Simulation summary

At the r²SCAN+rVV10 on r²SCAN geometries level, one impact of a neutral 5 eV H atom on pristine copper (111) surface (incident along the normal, on a line that passes 0.71 Å from Cu at the top and 1.90 Å from Cu at the top, slab at 0 K, at the moment of the greatest force on the projectile) (remark: not checked against measurements; one trajectory, not a mean; leaves out the loss to the electrons, which may be larger) shows a potential energy (relative to the slab at rest and the projectile far away) of 1.57 eV. At the r2SCAN level, one impact of a neutral 5 eV Ar atom on graphite(0001) (incident at 45° from the normal, on a line that passes 1.47 Å from C at the top and 0.92 Å from C at the top, slab at 0 K, at the moment of the greatest force on the projectile) (remark: not checked against measurements; one trajectory, not a mean) shows a potential energy (relative to the slab at rest and the projectile far away) of 1.86 eV. According to r²SCAN+rVV10 on r²SCAN geometries, one impact of a neutral 25 eV He atom on pristine tungsten (100) surface (incident along the normal, on a line that passes 1.46 Å from W at the top and 1.59 Å from W at the top, slab at 0 K, at the moment of the greatest force on the projectile) (remark: not checked against measurements; one trajectory, not a mean) has a potential energy (relative to the slab at rest and the projectile far away) of 21.15 eV. According to RPBE on r²SCAN geometries, one impact of a neutral 6.8 eV Xe atom on pristine platinum (111) surface (polar angle of incidence 45°, impact parameters of 1.63 Å and 1.95 Å with respect to two first-layer Pt atoms, surface temperature 0 K, evaluated when the force on the projectile peaks) (remark: not checked against measurements; one trajectory, not a mean) has a potential energy (relative to the slab at rest and the projectile far away) of 3.55 eV. According to r²SCAN+rVV10 on r²SCAN geometries, one impact of a neutral 25 eV Ar atom on (100)-oriented Si slab with a 2×1 reconstruction and every dimer atom singly terminated by Cl (incident along the normal, on a line that passes 0.51 Å from Cl 1.9 Å above the top and 0.27 Å from Si at the top, slab at 0 K, at the moment of the greatest force on the projectile) (remark: not checked against measurements; one trajectory, not a mean) has a potential energy (relative to the slab at rest and the projectile far away) of 12.12 eV. At the r²SCAN+rVV10 on r²SCAN geometries level, one impact of a neutral 25 eV Cl atom on monoclinic-phase HfO2(-111) without adsorbates (incident along the normal, aimed at a point 0.1 Å from the highest Hf atom, on a line that passes 1.69 Å from O at the top and 0.10 Å from Hf 0.9 Å below the top, slab at 0 K, at the moment of the greatest force on the projectile) (remark: not checked against measurements; one trajectory, not a mean) shows a potential energy (relative to the slab at rest and the projectile far away) of 20.46 eV. At the RPBE on r²SCAN geometries level, one impact of a neutral 15 eV Ar atom on amorphous SiO2 (1.4 free OH nm⁻²) (incident along the normal, aimed at a point 0.1 Å from the highest Si atom, on a line that passes 1.28 Å from O at the top and 1.96 Å from H 0.1 Å above the top, slab at 0 K, at the moment of the greatest force on the projectile) (remark: not checked against measurements; one trajectory, not a mean; a learned potential made the glass) shows a potential energy (relative to the slab at rest and the projectile far away) of 7.96 eV. At the r2SCAN level, one impact of a neutral 50 eV Ar atom on rearranged form of amorphous Si3N4 with F and NH (incident along the normal, on a line that passes 1.77 Å from H 0.7 Å above the top and 1.30 Å from N at the top, slab at 0 K, at the moment of the greatest force on the projectile) (remark: not checked against measurements; one trajectory, not a mean; a learned potential made the glass) shows a potential energy (relative to the slab at rest and the projectile far away) of 21.93 eV. At the PBEsol on r²SCAN geometries level, one impact of a neutral 25 eV F atom on pristine ruthenium (0001) surface (θi = 0° from the normal, aim point 0.1 Å off the topmost Ru, impact parameter b = 0.10 Å (top Ru) and 1.48 Å (Ru, 2.0 Å deep), T_slab = 0 K, at peak projectile force F_max) (remark: not checked against measurements; one trajectory, not a mean) shows a potential energy (relative to the slab at rest and the projectile far away) of 20.04 eV.